{"compound": "Hf4TeSe3", "space_group": "C2", "method": "MS-B86bl", "calculated band gap [eV]": 0.00}
{"compound": "Cu4In4Se7S", "space_group": "Imm2", "method": "GGA-PBEsol", "calculated band gap [eV]": 0.00}